Computed values

[HSE06+D3(BJ)] ZnGeN2 in R3m: theoretical lowest direct bandgap = 0.274 eV [experimental value: ZnGeN2 (Pna21): band gap = 3.2 eV]
[GLLB-SC] 2H-tungsten(IV) telluride, 2D sheet, 1 layer: orientationally averaged effective hole mass (harmonic average) = 0.385 mₑ
[GGA-PBEsol] MnP-type zirconium monotelluride, (010)-oriented surface, 5.6 Å film: surface energy γ = 1.1 J m-2
[GGA-PBEsol] HfTiCSi in Pmn21, (100) surface, 7.6 Å film: surface energy γ = 2.0 J m-2